Simulation summary

We ran r²SCAN ΔSCF on r²SCAN+rVV10 geometries on a W atom (in F4W; bonded to 4 F, and to 3 O of the surface) of the adsorbed product of the step WF5* → WF4* + F* (earlier: WF6 dissociates at its bond to F) on bare α-Al2O3(0001) (coverage 0.73 per nm²) (remark: its lab check passed, but had no case like this; its calibration, in a metal, may not carry over; the product may have lower forms; less sure, as electrons probably drifted into a level that the hole pulls down; functionals disagree widely; less sure for a transition metal in a compound) and found that its core-level W 4f7/2 binding energy (from the vacuum level of the adsorbate-free surface, calibrated to one measured line) is 42.03 eV.

When an O atom (bonded to 4 Zn; 3.91 Å from the defect) at interstitial H (charge -1; as H on metal; nearest metals Zn at 1.7 Å, Ga at 1.7 Å, Zn at 2.5 Å, Zn at 2.9 Å and Zn at 3.1 Å) in amorphous In-Ga-Zn-O (In:Ga:Zn = 1:3:6) is calculated with HSE06 on r²SCAN geometries (remark: such values missed their lab check; a learned potential made the glass; usually not the lowest form at this charge), the quadrupole coupling C_Q of ¹⁷O is 2.40 MHz.

When SiMe3(NMe2) adsorbed on TiN(111), with a full layer of F in the places of the next N (coverage 1.08 per nm², intact) is calculated with r²SCAN+rVV10 (remark: not checked against measurements; an idealized termination), the adsorption energy (negative if bound) is -0.52 eV.

When out-diffusion of N toward the ferromagnetic Ni(111) surface (the most weakly bound atom of an adsorbed layer of 4.2 N atoms/nm² (2 per cell), with the others left on the surface, from its most stable site 2.15 to 4.3 Å deep to that up to 2.15 Å deep) is calculated with r²SCAN+rVV10 + harmonic transition-state theory on rescaled rev-vdW-DF2 geometries and vibrations (remark: not checked against measurements), the log10 of the rate constant in s⁻¹ (200 °C) is -6.1, the log10 of the rate constant in s⁻¹ (300 °C) is -2.8 and the log10 of the rate constant in s⁻¹ (400 °C) is -0.4.

When diffusion of the pair of substitutional Ti and a vacancy on Rh sites along the Σ3 (112)[1-10] symmetric tilt grain boundary in CsCl-type RhAl is calculated with RPBE (remark: not checked against measurements; a path might leave an antisite behind; not relaxed in its magnetic state), the migration barrier (along [11-1]) is 3.34 eV, the migration barrier in the easiest direction minus the bulk's is -0.66 eV and the migration barrier in the easiest direction minus the bulk's, plus the segregation energy is -1.47 eV.

We ran r²SCAN+rVV10 on two WSSe layers sliding from AbA BcB to AbA CaC stacking, the top one Se-W-S and the bottom one S-W-Se from below (under a vertical pressure of 2 GPa, sites lettered from the bottom, anions in capitals) (remark: not checked against measurements) and found that its peak interlayer shear stress is 693 MPa, its 2D elastic constant C11 of one layer is 145.4 N/m and its 2D elastic constant C12 of one layer is 30.0 N/m.

We ran optB88-vdW//rev-vdW-DF2 on Si3H8* → SiH3SiHSiH3* + H* on tetragonal MoSi2(112), Si-terminated, 1.8 C6H6 nm⁻² precoverage (1.65 nm² cell) (remark: the same calculation in rev-vdW-DF2 missed its lab check on clean surfaces' barriers; the clean surface's cell may differ in width; it binds differently on the clean surface) and found that its energy of the transition state less that on the clean surface, both relative to the gas is 0.04 eV.

We ran r²SCAN+rVV10 on a lone Sn ad-atom on W(100) (remark: the slab's magnetism may be an artefact) and found that its energy change on exchange with a surface atom is 1.271 eV.